Computed values

clean Si0.5Ge0.5(001)-2×1, strained to the lattice of Si (−2.0%), reaction PH3(g) → PH2* + H* (dissociative adsorption) at the two atoms of one dimer (bare Ge and bare Ge), 2.36 nm² cell
functional: RPBE//r2SCAN+rVV10
remark: not checked against measurements; one random arrangement of the alloy; the adsorbed state is at another site
adsorption energy before reaction (negative if bound): -0.68 eV

amorphous In-Ga-Zn oxide (In:Ga:Zn = 1:4:1), O atom (bonded to 1 In and 2 Ga; 2.89 Å from the defect) at interstitial H (charge -1; as H on metal; nearest metals Ga at 1.6 Å, Ga at 2.2 Å, Ga at 3.2 Å, Ga at 3.3 Å and In at 3.4 Å)
functional: HSE06 on r2SCAN geometries
remark: such values missed their lab check; a learned potential made the glass; usually not the lowest form at this charge; includes a lasting rearrangement of the glass
quadrupole coupling C_Q of ¹⁷O: 5.22 MHz

H atom elimination from NH2Cl upon gas-phase electron capture to leave the NHCl⁻ anion
functional: r2SCAN-D4//ωB97X-D3(BJ)
remark: not checked against measurements
thermochemical threshold energy at 0 K: 2.59 eV

ZrO2:Te (Pca2₁, Te on 12.5% of cation sites), fully relaxed, single Zr28Te4O64 SQS
functional: r2SCAN+rVV10
mean static permittivity (at fixed strain): 29.4
static permittivity along the long axis a (at fixed strain): 31.1
static permittivity along b (at fixed strain): 30.0
static permittivity along the polar axis c (at fixed strain): 27.0

monoclinic HfO2 [P21/c], substitutional Cu on the Hf site (CuHf), μ_tot(q = -2) = 1 μB, μ_tot(q = -3) = 0 μB
functional: HSE06
remark: such barriers missed their lab check, and real ones can be far lower
classical capture barrier from the configuration-coordinate curves (electron capture at charge -2): 0.02 eV
Marcus capture barrier (electron capture at charge -2): 0.01 eV

amorphous mixed oxide of indium, gallium and zinc in the atomic proportions 10:1:1, O atom (bonded to 2 In and 1 Zn at 1.90 to 2.12 Å), defect-free quenched configuration #1
functional: HSE06 on r2SCAN geometries
remark: such values missed their lab check; a learned potential made the glass
quadrupole coupling C_Q of ¹⁷O: -4.26 MHz

amorphous TiO2 with 4.1 OH/nm², reaction O-H* + TiCl4 → O-TiCl3* + HCl, supercell area 1.46 nm², p_gas = 10 Pa
functional: transition-state theory on ωB97M-V//r2SCAN+rVV10
remark: r2SCAN+rVV10 missed its lab check on sticking probabilities; a higher saddle may lie on the way; one patch of a glass that a learned potential made
log10 of the reverse rate constant in s⁻¹ (250 °C): 9.5
log10 of the reaction probability per collision (250 °C): 0.0

gas-phase oxidative addition Ir(acac)(CO) + N2H4 → Ir(acac)(NH2)2(CO), acac: acetylacetonate
functional: ωB97X-D3(BJ)
Hirshfeld charge on the Ir in the first reactant: 0.11 e
N-N distance (reacting bond in the second reactant): 1.42 Å
N-N Mayer bond order (reacting bond in the second reactant): 1.08
Hirshfeld charge on the N at the reaction site in the second reactant: -0.23 e

alpha-Al2O3 [R-3c], substitutional Ta on the Al site (TaAl), lowest formation energy configuration for each q
functional: r2SCAN
remark: not checked against measurements
transition level above valence band (+1/0): 4.75 eV
pressure coefficient of the transition level's height above the valence band (+1/0): 6 meV/GPa
pressure coefficient of the transition level's depth below the conduction band (+1/0): 43 meV/GPa

gas-phase formation of Ir(CH3O)F5 and HF from IrF6 and CH3OH by protonolysis
functional: ωB97M-V//ωB97X-D3(BJ)
Eckart tunneling factor at the highest transition state (100 °C): 1
Eckart tunneling factor at the highest transition state (200 °C): 1
Eckart tunneling factor at the highest transition state (300 °C): 1
Eckart tunneling factor at the highest transition state (400 °C): 1

Co interstitial inside the layer of free-standing monolayer 2H-WSe2
functional: rev-vdW-DF2
remark: the same atoms are lower as another defect; such values missed their lab check
transition level above valence band (+1/0): 0.04 eV
transition level below conduction band (+1/0): 1.55 eV
transition level relative to the vacuum level (+1/0): -5.27 eV
transition level above valence band (0/-1): 0.77 eV
transition level below conduction band (0/-1): 0.83 eV
transition level relative to the vacuum level (0/-1): -4.54 eV

Mo(CH3NCH2)(N(CH3)2) on Mo(110)
functional: RPBE//rev-vdW-DF2
remark: the same calculation in rev-vdW-DF2 missed its lab check
formation energy (against Mo(s), CH4(g), NH3(g) and H2(g)): 4.12 eV